Calculations on SrCuSbOSe2 (P21/m) with hybrid DFT (HSE06) yield a calculated band-gap energy of 1.9 eV.

With DFT (r2SCAN), we obtain for KNa2LuF6 (P21) a calculated band-gap energy of 6.4 eV.

With optB86b-vdW, we obtain for GeSe (Pmmn) a calculated band-gap energy of 0.1 eV. Experimentally, GeSe (orthorhombic, Pnma) has a band gap of 1.16 eV.

With r2SCAN+rVV10, we obtain for SrTiCl6 (P1) a calculated band-gap energy of 2.4 eV.